First-principles data

When A15 V<sub>3</sub>Co (geometry optimized at the r²SCAN level) is calculated with PBEsol, the product ρλ of resistivity and mean free path (constant mean free path) is 13.0 ×10⁻¹⁶ Ω m². When Y<sub>2</sub>MgCu<sub>2</sub> (P4/mbm) (geometry optimized at the r²SCAN level) is calculated with PBEsol, the product ρλ of resistivity and mean free path (constant mean free path, along a) is 12.0 ×10⁻¹⁶ Ω m², the product ρλ of resistivity and mean free path (constant mean free path, along c) is 13.0 ×10⁻¹⁶ Ω m² and the product ρλ of resistivity and mean free path (constant mean free path, from the conductivity's mean over directions) is 12.3 ×10⁻¹⁶ Ω m². We ran PBEsol on LaPt (Cmcm) (remark: not checked against measurements) and found that its product ρλ of resistivity and mean free path (constant mean free path, along a) is 11.3 ×10⁻¹⁶ Ω m², its product ρλ of resistivity and mean free path (constant mean free path, along b) is 15.4 ×10⁻¹⁶ Ω m², its product ρλ of resistivity and mean free path (constant mean free path, along c) is 8.35 ×10⁻¹⁶ Ω m² and its product ρλ of resistivity and mean free path (constant mean free path, averaged over directions) is 11.0 ×10⁻¹⁶ Ω m². When La<sub>3</sub>Pt<sub>2</sub> (R-3) (geometry optimized at the r²SCAN level) is calculated with r2SCAN, the product ρλ of resistivity and mean free path (constant mean free path, along a) is 27.7 ×10⁻¹⁶ Ω m², the product ρλ of resistivity and mean free path (constant mean free path, along c) is 26.0 ×10⁻¹⁶ Ω m² and the product ρλ of resistivity and mean free path (constant mean free path, from the conductivity's mean over directions) is 27.1 ×10⁻¹⁶ Ω m². We ran LAK on AlB2-type TiB2 (P6/mmm) (r2SCAN structure) and found that its product ρλ of resistivity and mean free path (constant mean free path, along a) is 20.2 ×10⁻¹⁶ Ω m², its product ρλ of resistivity and mean free path (constant mean free path, along c) is 26.2 ×10⁻¹⁶ Ω m² and its product ρλ of resistivity and mean free path (constant mean free path, from the conductivity's mean over directions) is 21.8 ×10⁻¹⁶ Ω m². When Zr2NiAs2 (P63/mmc) (r2SCAN structure) is calculated with r²SCAN+SOC, the product ρλ of resistivity and mean free path (constant mean free path, along a) is 47.6 ×10⁻¹⁶ Ω m², the product ρλ of resistivity and mean free path (constant mean free path, along c) is 45.7 ×10⁻¹⁶ Ω m² and the product ρλ of resistivity and mean free path (constant mean free path, from the conductivity's mean over directions) is 46.9 ×10⁻¹⁶ Ω m². When CsCl-type YCd (geometry optimized at the r²SCAN level) is calculated with r²SCAN+SOC, the product ρλ of resistivity and mean free path (constant mean free path) is 13.2 ×10⁻¹⁶ Ω m². We ran PBEsol on AlB2-type TaB2 (P6/mmm) (remark: not checked against measurements) and found that its product ρλ of resistivity and mean free path (constant mean free path, along a) is 5.83 ×10⁻¹⁶ Ω m², its product ρλ of resistivity and mean free path (constant mean free path, along c) is 5.58 ×10⁻¹⁶ Ω m² and its product ρλ of resistivity and mean free path (constant mean free path, averaged over directions) is 5.74 ×10⁻¹⁶ Ω m². When CaAg (Cmcm) (r²SCAN meta-GGA geometry, axes labelled b, c, a from longest to shortest) is calculated with HSE06, the product ρλ of resistivity and mean free path (constant mean free path, along a) is 18.0 ×10⁻¹⁶ Ω m², the product ρλ of resistivity and mean free path (constant mean free path, along b) is 15.1 ×10⁻¹⁶ Ω m², the product ρλ of resistivity and mean free path (constant mean free path, along c) is 10.2 ×10⁻¹⁶ Ω m² and the product ρλ of resistivity and mean free path (constant mean free path, from the conductivity's mean over directions) is 13.7 ×10⁻¹⁶ Ω m². We ran PBEsol on Nb<sub>5</sub>Ga<sub>4</sub> (P6<sub>3</sub>/mcm) (geometry optimized at the r²SCAN level) and found that its product ρλ of resistivity and mean free path (constant mean free path, along a) is 27.1 ×10⁻¹⁶ Ω m², its product ρλ of resistivity and mean free path (constant mean free path, along c) is 21.1 ×10⁻¹⁶ Ω m² and its product ρλ of resistivity and mean free path (constant mean free path, from the conductivity's mean over directions) is 24.7 ×10⁻¹⁶ Ω m². When half-Heusler MgPdSb is calculated with r2SCAN (remark: not checked against measurements), the product ρλ of resistivity and mean free path (constant mean free path) is 11.4 ×10⁻¹⁶ Ω m². When Ca<sub>3</sub>Rh<sub>8</sub>B<sub>6</sub> (Fmmm) (crystal structure from r²SCAN, cell edges a, b, c in order of increasing length) is calculated with r2SCAN, the product ρλ of resistivity and mean free path (constant mean free path, along a) is 19.8 ×10⁻¹⁶ Ω m², the product ρλ of resistivity and mean free path (constant mean free path, along b) is 24.5 ×10⁻¹⁶ Ω m², the product ρλ of resistivity and mean free path (constant mean free path, along c) is 20.1 ×10⁻¹⁶ Ω m² and the product ρλ of resistivity and mean free path (constant mean free path, from the conductivity's mean over directions) is 21.3 ×10⁻¹⁶ Ω m².